Simulation summary

1. H-passivated Si(111), reaction GaCl3(g) + H* → GaCl2* + HCl(g) (exchange with a surface group; the two bonds swap partners) at a surface Si atom, A = 1.15 nm² per surface cell: rev-vdW-DF2//r2SCAN+rVV10 (remark: not checked against measurements) energy barrier measured from the adsorbed state 1.25 eV, E_TS − E(separated reactants) 0.71 eV, backward barrier from the adsorbed products 0.86 eV, energetic span of the reaction path, desorption included (largest rise from any state to a later one) 1.25 eV
2. a-SiO2 surface with OH coverage of 4.1 nm⁻², etch step (*O)3SiCl + HCl(g) → (*O)2SiCl2 + *OH (HCl breaking the Si-O back bond), at the silicon atom originally bound to oxygen at 1.61, 1.62 and 1.64 Å and to chlorine at 2.04 Å, with the 1.64 Å bond being cleaved, 1.45 nm² slab model: r2SCAN+rVV10 (remark: this method missed its lab check on barriers; one patch of a glass that a learned potential made; one site of one small amorphous model; the reference surface relaxed to a lower form; the surface is metastable, as it has a lower form) activation energy E_a with respect to the adsorbed reactant state 1.32 eV, energy of the transition state with respect to the infinitely separated reactants 0.86 eV, E_a (reverse) 1.49 eV